Calculated properties

At the rev-vdW-DF2 level, SbTaP2I2 (P-6m2, No. 187) shows a density of states within about 0.2 eV of the Fermi level of 0.463 states/eV per atom.
At the DFT-PBEsol level, Co2PtPd2Ni3 (Pmm2, No. 25) shows a density of states within about 0.2 eV of the Fermi level of 1.442 states/eV per atom, a spin polarisation near the Fermi level of -73.73 % and a largest spin moment on one atom of 1.870 μB.
According to DFT-PBE, Zr3NbC4 (R-3m, No. 166) (+1.2% uniaxial strain along [1-100]) has a density of states within about 0.2 eV of the Fermi level of 0.272 states/eV per atom, an energy relative to the unstrained cell of 2.196 meV/atom and a uniaxial stress, positive in tension of 4.814 GPa.
At the WC level, TiTaCoAl3 (Amm2, No. 38) (+0.75% biaxial strain in the (010) plane) shows a density of states within about 0.2 eV of the Fermi level of 0.459 states/eV per atom.
At the rev-vdW-DF2 level, Cr2OTeBr2 (Pmm2) shows a density of states within about 0.2 eV of the Fermi level of 0.572 states/eV per atom, a spin polarisation near the Fermi level of 89.16 % and a largest spin moment on one atom of 3.564 μB.
At the AM05 level, BaMg2Pb2 (P4/nmm, No. 129) (-0.75% biaxial strain in the (001) plane) shows a density of states within about 0.2 eV of the Fermi level of 0.223 states/eV per atom.
According to DFT (LDA), a nanosheet of NiSBr (+1.5% uniaxial strain along a shortest lattice vector) has a density of states within about 0.2 eV of the Fermi level of 0.644 states/eV per atom, an energy relative to the unstrained cell of 1.400 meV/atom and a uniaxial stress, positive in tension of 1.287 N/m.
At the rVV10 level, VNbS4 (P-6m2, No. 187) shows a density of states within about 0.2 eV of the Fermi level of 0.598 states/eV per atom, a spin polarisation near the Fermi level of -22.12 %, a largest spin moment on one atom of 0.900 μB, a shear modulus (Hill average) of 23.28 GPa, a Young's modulus (Hill average) of 60.53 GPa and an elastic constant C11 of 164.7 GPa.
According to DFT-PBE, niobium monophosphide (P-6m2, No. 187) (+0.5% biaxial strain in the (0001) plane) has a density of states within about 0.2 eV of the Fermi level of 0.267 states/eV per atom, a mean Fermi velocity of 3.155 10⁵ m/s, an energy relative to the unstrained cell of 0.750 meV/atom and a mean in-plane stress, positive in tension of 1.295 GPa.
According to DFT-PBEsol, W2CuAl5 (P4/mmm) (+1.6% uniaxial strain along [100], other dimensions held) has a density of states within about 0.2 eV of the Fermi level of 0.125 states/eV per atom, an energy relative to the unstrained cell of 2.897 meV/atom and a uniaxial stress, positive in tension of 4.089 GPa.
At the DFT-PBEsol level, ordered GaSn0.75Si0.25 (I-42m, No. 121) (remark: doubtful) shows a density of states within about 0.2 eV of the Fermi level of 0.425 states/eV per atom.
At the DFT-PBE level, Ru3Pt (Imm2) (+2.25% biaxial strain in the (001) plane) shows a density of states within about 0.2 eV of the Fermi level of 1.232 states/eV per atom, a mean Fermi velocity of 3.555 10⁵ m/s and a mean in-plane stress, positive in tension of 11.55 GPa.
According to DFT-PBE, Sr2TiNbO6 (P4/mmm, No. 123) (-3% biaxial strain in the (001) plane) (remark: doubtful: the k-mesh, or the interpolation on it, may be too coarse) has a density of states within about 0.2 eV of the Fermi level of 0.193 states/eV per atom.
At the DFT (LDA) level, half-Heusler NbCoSb (+1.6% biaxial strain in the (001) plane) (remark: doubtful: the average over energy may be far from the value at the Fermi level itself, and can even change the other way) shows a density of states within about 0.2 eV of the Fermi level of 1.526 states/eV per atom.
At the DFT-PBE level, LiZn3B (P6/mmm) (remark: doubtful) shows a density of states within about 0.2 eV of the Fermi level of 0.243 states/eV per atom.
In the lab, Ni (Fm-3m) shows an ordered moment of 0.6 μB (fcc, for Ni, 0 K, neutron diffraction). At the DFT-PBE level, nickel shows a density of states within about 0.2 eV of the Fermi level of 1.608 states/eV per atom, a mean Fermi velocity of 2.912 10⁵ m/s, a spin polarisation near the Fermi level of -78.73 % and a largest spin moment on one atom of 0.626 μB.